r²SCAN run on In5P4Sb (space group Imm2, no. 44), -3.6% isotropic strain within the (100) plane (remark: without LO-TO splitting) finished: ω_max(Γ) = 353 cm-1
GGA-PBEsol run on B2 IrAl (space group Pm-3m, no. 221), +1.5% isotropic strain within the (110) plane finished: density of states within about 0.2 eV of the Fermi energy = 0.311 states/eV per atom, strain energy per atom = 7.813 meV atom⁻¹, avg. in-plane stress (+ = tension) = 5.992 GPa
GGA-PBEsol run on Pb4SnTe5 (space group R-3m), -2% biaxial strain in the (0001) plane finished: lowest Γ-point phonon frequency excluding acoustic modes (imaginary reported as negative) = 33.70 cm-1
rVV10 run on AlInSi2S6 (space group Cm, no. 8) (remark: without LO-TO splitting) finished: ω_max(Γ) = 556 cm-1
r²SCAN run on YCu3Al2 (space group Cmmm, no. 65) finished: density of states within about 0.2 eV of the Fermi energy = 0.366 states/eV per atom, orientationally averaged unscreened plasma frequency = 5.564 eV, directionally averaged resistivity–mean free path product = 11.70 10⁻¹⁶ Ω m²
GGA-PBEsol run on ZnHfN2 (space group I41/amd, no. 141) finished: longitudinal acoustic velocity (polycrystalline average) = 5.684 km/s, isotropic aggregate VS = 3.136 km/s, elastic Debye temperature θD = 466.2 K
BEEF-vdW run on Ti4Zn3Hg (space group I4/mmm, no. 139) finished: ΔHf = -0.1 eV per atom
r²SCAN run on SrIn5 (space group P6/mmm, no. 191), strained +2.25% in shear between [11-20] and [0001] finished: lowest Γ-point phonon frequency excluding acoustic modes (imaginary reported as negative) = 39.31 cm-1
GGA-PBEsol run on carbon dioxide (space group Pna21, no. 33) finished: lowest Γ-point phonon frequency excluding acoustic modes (imaginary reported as negative) = 267.3 cm-1, orientation-averaged phonon thermal conductivity at 300 K = 68.49 W/m·K, average κL at 300 K (isotopically pure) = 68.72 W/m·K
r²SCAN run on NdInOSe2 (space group P4/nmm), at 4.5 GPa finished: net spin moment = 0.6 μ_B/atom
mBEEF run on Ta4CN3 (space group Pmm2) finished: cell volume per atom = 11 Å3/atom
TM run on Cu4Zn2Si2Se7S (space group Pm, no. 6) (remark: doubtful: it includes the strain energy of another functional's geometry) finished: mixing energy relative to Cu2ZnSiS4 and Cu2ZnSiSe4 in the Pmn21 structure = 0.289 meV atom⁻¹
evGW0@r²SCAN run on InGa2AlAs4 (space group Pmm2, no. 25) finished: calculated direct gap Eg,dir = 1.485 eV
PET-OMAD-S (machine-learned potential) run on MgHgGe2As4 (space group I-4, no. 82), under uniaxial strain of -1.2% in the [001] direction (remark: without LO-TO splitting) finished: ω_max(Γ) = 290 cm-1
r²SCAN+SOC run on In3AlN3P (space group P3m1, no. 156) finished: cell volume per atom = 16 Å3/atom
MACE-MPA-0 (machine-learned potential) run on MoW3Ir2Cu2 (space group C222) finished: isotropic aggregate VS = 2.506 km/s, elastic Debye temperature θD = 343.8 K
HISS run on CrPd4Au (space group Pmmm, no. 47) finished: calculated energy band gap = 0.0 eV
GGA-PBEsol run on NaMoTl2F6 (space group Fm-3m) finished: net spin moment = 0.3 μ_B/atom
HISS+SOC run on Rb5TlC2O6F2 (space group Pm, no. 6) finished: cell volume per atom = 19 Å3/atom
DFT-LDA run on CaMgIn (space group P4/nmm, no. 129), at 4 GPa finished: density of states within about 0.2 eV of the Fermi energy = 0.395 states/eV per atom
PET-OMat-S (machine-learned potential) run on V3Mo3Ni2 (space group R32, no. 155) finished: ΔHf = -0.1 eV per atom
GGA-PBEsol run on PtRuCuAl (space group P42/mmc, no. 131) finished: lowest Γ-point phonon frequency excluding acoustic modes (imaginary reported as negative) = 77.77 cm-1
DFT-LDA run on TiNb2C2 (space group Immm, no. 71) finished: cell volume per atom = 12 Å3/atom
GGA-PBEsol run on InGaAlAs3 (space group Cm, no. 8) finished: conduction-band effective mass = 0.04 m0
GGA-PBEsol run on ZnTeO4 (space group P2/c, no. 13) finished: cell volume per atom = 11 Å3/atom
r²SCAN run on B2 HfNi finished: cell volume per atom = 16 Å3/atom
HSE03 run on PtRh2Ga (space group Cmmm, no. 65) (remark: without LO-TO splitting) finished: ω_max(Γ) = 243 cm-1
GAM run on Al2PSb (space group P3m1, no. 156), at 4 GPa finished: cell volume per atom = 24 Å3/atom
r²SCAN run on SrAl2C2 (space group P-3m1, no. 164), -0.5% isotropic strain within the (0001) plane finished: cell volume per atom = 14 Å3/atom
GGA-PBEsol run on La2NiC2 (space group I4/mmm, no. 139) finished: ΔHf = 0.0 eV per atom
HSE run on LaBiO2Se (space group P21/m, no. 11), under uniaxial strain of +3% in the [001] direction finished: calculated energy band gap = 3.0 eV
HSE run on CoNiZn2 (space group P4/mmm) finished: density of states within about 0.2 eV of the Fermi energy = 0.254 states/eV per atom, spin polarization near EF = -17.29 %, highest spin magnetic moment among all atomic sites = 1.882 μ_B